Calculations on BiSb3Se2Te4 (Cm, No. 8) with vdW-DF-cx yield a formation energy of -0.20 eV per atom.
Calculations on ordered CsTa0.5Nb0.5S3 (Fm-3m, No. 225) with PET-MAD-S 1.6+D3(BJ) (machine-learned potential) yield a formation energy of -1.28 eV per atom.
With PET-OMat-S+D3(BJ) (machine-learned potential), we obtain for Al5CuS8 thiospinel a formation energy of -1.13 eV per atom.
Calculations on ordered Ba0.5Sr0.5Hf0.5Zr0.5O3 (F-43m, No. 216) with DFT (PBEsol) yield a formation energy of -3.43 eV per atom.
With r2SCAN meta-GGA, we obtain for Al3Pt (C2/m, No. 12) (remark: doubtful: it includes the strain energy of another functional's geometry) a formation energy of -0.52 eV per atom.
With r2SCAN meta-GGA, we obtain for AlScLuN3 (Imm2, No. 44) (remark: doubtful: it includes the strain energy of another functional's geometry) a formation energy of -1.74 eV per atom.
With DFT (PBEsol), we obtain for TaN (P63/mmc, No. 194) (remark: doubtful: it includes the strain energy of another functional's geometry) a formation energy of -1.15 eV per atom. Experimentally, TaN (hexagonal) has a formation enthalpy of -252.5 kJ/mol.
Calculations on NbLuC2 (R-3m, No. 166) with MACE-MPA-0 (machine-learned potential) yield a formation energy of -0.56 eV per atom.